When NaLiPb2Cl6 (R3) is calculated with DFT (PBEsol), the elastic Debye temperature is 155.3 K. When Te$_{3}$MoO$_{12}$ (Pmmm) is calculated with r2SCAN meta-GGA, the volume is 13.3 Å³/atom. We ran AK13 on C$_{2}$H$_{10}$BN (P2$_{1}$/c) (external pressure of 3 GPa) and found that its mean electron mass is 1.28 m_e. When Ga$_{6}$AuLa (P4/mmm) is calculated with PET-OMAD-S (machine-learned potential), the volume is 19.4 Å³/atom. We ran HSE06 hybrid DFT on PtRh$_{6}$ (C2/m) (uniaxial strain ∥ [010]: +0.8%) and found that its calculated band gap is 0.00 eV. We ran r2SCAN meta-GGA on Cu$_{4}$MoTi$_{3}$ (R$\bar{3}$m) and found that its volume is 14.1 Å³/atom. We ran BEEF-vdW on NiPt$_{5}$Si$_{6}$ (C2/m) and found that its calculated band gap is 0.00 eV. We ran HSE06 hybrid DFT on FeMnRb$_{2}$C$_{6}$N$_{6}$ (Fm$\bar{3}$m) (uniaxial strain ∥ [111]: -0.5%) and found that its net moment is 0.06 μB/atom. We ran DFT-LDA on PtNbHfS$_{6}$ (P3m1) (ε$_{biax}$ = -4.5% in the (0001) plane) and found that its density of states within about 0.2 eV of the Fermi level is 0.265 states/eV per atom. We ran DFT-LDA on L21 Fe$_{2}$TiSi (using the TiFe$_{2}$Ge cell parameters) and found that its largest spin moment on one atom is 0.000 μB, its Poisson's ratio (Hill average) is 0.236, its longitudinal speed of sound in a polycrystal is 7.734 km/s, its transverse speed of sound in a polycrystal is 4.548 km/s and its elastic Debye temperature is 667.5 K. We ran DFT (PBEsol) on Y4SnWS2 (P2/m) (remark: doubtful: it relaxed to a cell whose proportions differ from the given one's by over 8%) and found that its lowest optical phonon at the zone centre (negative if imaginary) is -80.06 cm⁻¹. We ran r2SCAN meta-GGA on KBa2O6I (R-3) (+0.8% uniaxial strain along [11-20]) (remark: doubtful: the cells may differ in a second way, such as a distortion that only some of them made, so their differences needn't come from the stated change) and found that its hole mass (harmonic mean over directions) is 2.383 m_e, its energy relative to the unstrained cell is 0.062 meV/atom and its uniaxial stress, positive in tension is 0.431 GPa.